Task: estimate the r²SCAN result for the (Nᵢ–Bi_Si) defect complex in c-Si (charge +2, Cs symmetry, local vibrational mode: the highest of 3).
Answer: Δω_harm (¹⁴N → ¹⁵N at the defect N) -22.3 cm⁻¹ and isotopic shift Δν in the harmonic approximation (³⁰Si relative to ²⁸Si at a site 1.71 Å from the N of the defect) -3.8 cm⁻¹

Task: estimate the r²SCAN result for the (Hᵢ–N_Te) defect complex in sphalerite TeZn (charge 0, C3v symmetry, local vibrational mode: the highest of 5, mainly a stretch of N-H).
Answer: H→D isotope shift of the defect's harmonic vibrational frequency -903.4 cm⁻¹, H/D wavenumber ratio in the harmonic approximation on deuteration of the defect 1.370 and Δω_harm (¹⁴N → ¹⁵N at the defect N) -7.2 cm⁻¹

Task: estimate the r²SCAN result for the (Hᵢ–N_O) defect complex in GaInO₄Zn (No. 10) (Ga and Zn ordered in rows, charge 0, Cs symmetry, local vibrational mode: the 2nd highest of 3, a bend or wag of H across its bond to N).
Answer: Δω_harm (¹⁴N → ¹⁵N at the defect N) -2.1 cm⁻¹

Task: estimate the r²SCAN result for the Li_Ga defect in hexagonal GaN (charge 0, Cs but nearly C3v symmetry, local vibrational mode: the 5th highest of 5, in a phonon gap) (remark: its lab check passed, but had no case like this).
Answer: harmonic frequency shift on replacing the defect's ⁷Li with ⁶Li 14.2 cm⁻¹ and Δω_harm (¹⁴N → ¹⁵N at an N site 1.99 Å from the defect Li) -1.7 cm⁻¹

Q: What does r²SCAN give for the (Kᵢ–B_Si) defect complex in alpha-quartz O₂Si (charge 0, C1 symmetry, local vibrational mode: the 2nd highest of 2, in a phonon gap) (remark: its lab check passed, but had no case like this; the structure may be metastable in r2SCAN; may lie within the host's longitudinal optical band)?
A: The ¹¹B→¹⁰B isotope shift of the harmonic frequency for the defect's B atom is 28.0 cm⁻¹ and the harmonic isotope shift for ²⁸Si → ³⁰Si at a nearby Si atom is -3.1 cm⁻¹.

Task: estimate the r²SCAN result for the (Hᵢ–Si_Ga) defect complex in monoclinic Ga₂O₃ (charge 0, at a 4-fold site of Ga, C1 symmetry, local vibrational mode: the highest of 5, mainly a stretch of Si-H) (remark: rough, as the stretch pulls hard on its neighbours).
Answer: H→D isotope shift of the defect's harmonic vibrational frequency -543.8 cm⁻¹ and H/D wavenumber ratio in the harmonic approximation on deuteration of the defect 1.394

Q: What does r²SCAN give for B on Si's site in HfSiO4 (I41/amd) (charge -1, D2d symmetry, local vibrational mode: the highest of 3, in a phonon gap) (remark: its lab check passed, but had no case like this)?
A: The ¹¹B→¹⁰B isotope shift of the harmonic frequency for the defect's B atom is 30.1 cm⁻¹.

Task: estimate the r²SCAN result for the P_Zn defect in wurtzite OZn (No. 186) (charge +3, C3v symmetry, local vibrational mode: the 2nd highest of 3 found about its light atoms, mainly a stretch of O-P) (remark: its lab check passed, but had no case like this; further local modes may be missing).
Answer: Δω_harm (¹⁶O → ¹⁸O at an O site 1.57 Å from the defect P) -14.7 cm⁻¹

Q: What does r²SCAN give for the (Hᵢ–Sn_Ge) defect complex in zinc-blende Si₀.₅Ge₀.₅ (an ordered alloy, charge -1, C3v symmetry, local vibrational mode: the highest of 4, mainly a stretch of Si-H) (remark: the cell may be too small; rough, as the stretch pulls hard on its neighbours)?
A: The H→D isotope shift of the defect's harmonic vibrational frequency is -418.5 cm⁻¹ and the H/D wavenumber ratio in the harmonic approximation on deuteration of the defect is 1.399.

Q: What does r²SCAN give for the (Hᵢ–Al_Hf) defect complex in polar orthorhombic HfO₂ (No. 29) (charge -2, C1 symmetry, local vibrational mode: the 3rd highest of 3)?
A: The H→D isotope shift of the defect's harmonic vibrational frequency is -289.6 cm⁻¹, the H/D wavenumber ratio in the harmonic approximation on deuteration of the defect is 1.350 and the Δω_harm (¹⁶O → ¹⁸O at an O site 2.27 Å from the defect H) is -1.8 cm⁻¹.

Q: What does r²SCAN give for interstitial H next to interstitial N in 4H-SiC (P63mc) (4H polytype, charge +1, Cs symmetry, local vibrational mode: the 5th highest of 5, in a phonon gap) (remark: its lab check passed, but had no case like this)?
A: The Δω_harm (¹⁴N → ¹⁵N at the defect N) is -1.9 cm⁻¹ and the isotopic shift Δω in the harmonic approximation (¹³C relative to ¹²C at a site 1.09 Å from the H of the defect) is -8.0 cm⁻¹.

Q: What does r²SCAN give for the (Hᵢ–F_O) defect complex in θ-Al₂O₃ (No. 12) (charge 0, at a 3-fold site of O, C1 symmetry, local vibrational mode: the 2nd highest of 3)?
A: The H→D isotope shift of the defect's harmonic vibrational frequency is -477.1 cm⁻¹ and the H/D wavenumber ratio in the harmonic approximation on deuteration of the defect is 1.391.

Task: estimate the r²SCAN result for N on O's site next to Si on In's site in bixbyite In2O3 (Ia-3) (charge +3, C1 symmetry, local vibrational mode: the 3rd highest of 6) (remark: its lab check passed, but had no case like this).
Answer: ²⁸Si→³⁰Si isotope shift of the harmonic frequency for the defect's Si atom -11.0 cm⁻¹ and Δω_harm (¹⁶O → ¹⁸O at an O site 1.73 Å from the defect Si) -11.5 cm⁻¹

Q: What does r²SCAN give for the (Mg_Hf–C_O) defect complex in ordered Hf₀.₅Zr₀.₅O₂ (No. 7) (polar orthorhombic phase, Hf and Zr in alternate (001) planes, charge +2, at a 3-fold site of O, C1 symmetry, local vibrational mode: the 2nd highest of 3, mainly a stretch of O-C) (remark: its lab check passed, but had no case like this)?
A: The change in harmonic wavenumber when the defect's carbon-12 atom is replaced by carbon-13 is -30.3 cm⁻¹ and the Δω_harm (¹⁶O → ¹⁸O at an O site 1.32 Å from the defect C) is -19.7 cm⁻¹.

Q: What does r²SCAN give for the (Va_O–N_O) defect complex in sinoite (N₂OSi₂) (charge +1, Cs symmetry, local vibrational mode: the highest of 2, an asymmetric Si-N-Si stretch) (remark: its lab check passed, but had no case like this; the structure may be metastable in r2SCAN)?
A: The Δω_harm (¹⁴N → ¹⁵N at the defect N) is -34.7 cm⁻¹.

Task: estimate the r²SCAN result for the Nᵢ defect in β-N₄Si₃ (charge 0, C1 but nearly Cs symmetry, local vibrational mode: the 2nd highest of 2, an asymmetric Si-N-Si stretch, in a phonon gap) (remark: its lab check passed, but had no case like this).
Answer: Δω_harm (¹⁴N → ¹⁵N at the defect N) -7.1 cm⁻¹ and Δω_harm (¹⁴N → ¹⁵N, one N at 1.32 Å from the defect N) -9.6 cm⁻¹

Task: estimate the r²SCAN result for the (Mg_Zr–C_O) defect complex in baddeleyite (O₂Zr) (charge +2, at a 3-fold site of O, C1 symmetry, local vibrational mode: the highest of 3, mainly a stretch of O-C) (remark: its lab check passed, but had no case like this).
Answer: change in harmonic wavenumber when the defect's carbon-12 atom is replaced by carbon-13 -29.7 cm⁻¹ and Δω_harm (¹⁶O → ¹⁸O at an O site 1.30 Å from the defect C) -24.4 cm⁻¹